Computed values

Crystal & Space group & Case & Functional & Remark & Result \\
\hline
2H-MoSe$_{2}$ & - & zinc interstitial & HSE06 hybrid DFT & a lower state may be missing; this method missed its lab check on levels & zero phonon line (hole capture at charge 0) 0.81 eV; relaxation energy (hole capture at charge 0) 0.03 eV; emission peak if radiative (hole capture at charge 0) 0.79 eV; emission width at 300 K (hole capture at charge 0) 0.09 eV \\
cubic Y2O3 & Ia-3 & interstitial Pd & r2SCAN with HSE06 band edges & a lower state may be missing & zero phonon line (hole capture at charge 0) 2.87 eV; relaxation energy (hole capture at charge 0) 1.74 eV; emission width at 300 K (hole capture at charge 0) 0.75 eV \\